First-principles data

With r2SCAN, we obtain for Sc4As2Se3 in C2/m (+1.5% [010] uniaxial strain) a cell volume per atom of 23 Å3/atom.
With PBEsol, we obtain for La2NiZn3 in Pmm2 a unit-cell parameter a of 3.731 Å, a unit-cell edge length b of 4.421 Å, a c of 7.623 Å, a mass density of 7.035 g/cc and an average distance from each atom to its closest neighbor of 2.698 Å.
Calculations on Na2Mn3Cl8 in R-3m (spins parallel) with optPBE-vdW yield a maximum local spin moment of 4.456 Bohr magnetons.
With r2SCAN+D3(BJ), we obtain for Hf2NbSnS8 in P2/m (+2% uniaxial strain along [001]) an electronic DOS in a window of about ±0.4 eV centered on the Fermi energy of 0.262 states/eV per atom, a strain energy of 3.374 meV per atom and a uniaxial normal stress (compression negative) of 2.485 GPa.
Calculations on RbTe in Pbam (+2.4% [100] uniaxial strain) with PBEsol yield a lowest optical phonon frequency at Γ (imaginary shown as negative) of 17.61 1/cm.
Calculations on MgHgS2 in Cm (under biaxial strain of +2% in the (001) plane, other dimensions fixed) with PBEsol yield a strain energy of 7.314 meV per atom and a mean in-plane stress (negative in compression) of 2.422 GPa.
Calculations on stannite-type Cu2HgSiTe4 (-1% [100] uniaxial strain) with HSE06 yield a calculated smallest direct gap of 0.863 eV, a strain energy of 0.381 meV per atom and a uniaxial normal stress (compression negative) of -0.361 GPa.
With SevenNet-l3i5 (machine-learned potential), we obtain for Au3AsSe3 in R3c a formation energy of -0.1 eV per atom.
With PBEsol+U, we obtain for YCr2AlO6 in R3 (R3 ordering, 12% unlike pairs) (remark: not the ground state) a maximum local spin moment of 2.960 Bohr magnetons.
With PBEsol+D3, we obtain for BSe in R-3m (external pressure of 3 GPa) a CBM effective mass of 0.32 m_e.
Calculations on UNi4Al in F-43m (+3% biaxial strain in the (001) plane) with BEEF-vdW yield a cell volume per atom of 14 Å3/atom.
Calculations on Fe5Cd in Cmmm (cell parameters taken from Fe5Zn) with PBEsol yield an average distance from each atom to its closest neighbor of 2.380 Å and a mean distance d_avg of the 14 nearest atoms from the Cd site of 2.636 Å.